Calculated properties

hybrid DFT (HSE06) predicts that a (101) slab of Fe2CoB2 (space group P4/mbm) (thickness t = 7.6 Å) has a density of states within about 0.2 eV of the Fermi level of 0.192 states/eV per atom, a spin polarisation near the Fermi level of 9.87 % and a largest spin moment on one atom of 3.017 μB.